DFT results

[HSE06 ΔSCF on r2SCAN+rVV10 geometries] hydroxyl-covered m-HfO2(-111) with terminal OH at 2.3/nm², bridging OH at 2.3/nm² and H2O at 2.3/nm², surface Hf atom (bonded to 6 O, and to N of the adsorbate; 1.9 Å below the adsorbate-free surface's top heavy atom) beside the adsorbed product of the step O-H* + Sn(NMe2)4 → O-Sn(NMe2)3* + HNMe2, coverage 0.76 per nm² (remark: its lab check passed, but had no case like this; the product may have lower forms; less sure for a transition metal in a compound): E_B(Hf 4f7/2) − E_B(substrate Hf 4f7/2) = 0.12 eV
[HSE06 ΔSCF on r2SCAN+rVV10 geometries] bare GaAs(110), Hf atom (bonded to 4 N, and to As of the surface) of intact adsorbed Hf(NMe2)4, coverage 0.74 per nm² (remark: not checked against measurements; less sure for a transition metal in a compound): Hf 4f7/2 BE shift vs. Hf coordinated by 4 N in a free TDMAH molecule = 0.76 eV
[HSE06 ΔSCF on r2SCAN+rVV10 geometries] NH2/H-terminated GaN(10-10) (one NH2 on each top-layer Ga, one H on each top-layer N), Hf atom (in C6H18HfN3; bonded to 3 N, and to 2 N of the surface) of the adsorbed product of the step N-H* + Hf(NMe2)4 → N-Hf(NMe2)3* + HNMe2, coverage 1.01 per nm² (remark: not checked against measurements; the product may have lower forms; less sure for a transition metal in a compound): Hf 4f7/2 BE shift vs. Hf coordinated by 4 N in a free TDMAH molecule = -1.15 eV
[r2SCAN ΔSCF on r2SCAN+rVV10 geometries] β-Si3N4(0001) surface with 6.0 NH2 and 6.0 NH groups per nm², Hf atom (in a molecule with no bond to the surface; bonded to 4 O) of intact adsorbed Hf(OtBu)4, coverage 0.67 per nm² (remark: not checked against measurements; less sure for a transition metal in a compound): core-level Hf 4f7/2 binding-energy shift (relative to Hf bonded to 4 O in gaseous Hf(OtBu)4) = -0.36 eV, initial-state part of the Hf 4f7/2 shift (relative to Hf bonded to 4 O in gaseous Hf(OtBu)4) = 0.31 eV, final-state (screening) part of the Hf 4f7/2 shift (relative to Hf bonded to 4 O in gaseous Hf(OtBu)4) = -0.67 eV
[r2SCAN ΔSCF on r2SCAN+rVV10 geometries] pristine Ta(110), Hf atom (in C6H18HfN3; bonded to 3 N, and to Ta of the surface) of the adsorbed product of the step Hf(NMe2)4 → Hf(NMe2)3* + NMe2*, coverage 0.81 per nm² (remark: not checked against measurements; the product may have lower forms; less sure for a transition metal in a compound): ΔBE Hf 4f7/2 + φ (ref. Hf bonded to 4 N in gaseous Hf(NMe2)4, φ of the adsorbate-free surface) = -0.43 eV, initial-state part of the Hf 4f7/2 shift (relative to Hf bonded to 4 N in gaseous Hf(NMe2)4, after adding the adsorbate-free surface's work function) = 2.27 eV, final-state (screening) part of the Hf 4f7/2 shift (relative to Hf bonded to 4 N in gaseous Hf(NMe2)4, after adding the adsorbate-free surface's work function) = -2.70 eV
[PBEsol ΔSCF on r2SCAN+rVV10 geometries] pristine Si0.5Ge0.5(100) with buckled dimers in a p(2×2) arrangement, Hf atom (bonded to 3 N and 5 C, and to Ge of the surface) of intact adsorbed HfCp(NMe2)3, coverage 0.82 per nm² (remark: not checked against measurements; one random arrangement of the alloy; partly dissociated, with a bond stretched by over 18%; at best metastable, as a reacted form is lower; less sure for a transition metal in a compound): Hf 4f7/2 BE shift vs. Hf bound to 3 N and 5 C in CpHf(NMe2)3 vapor = 0.30 eV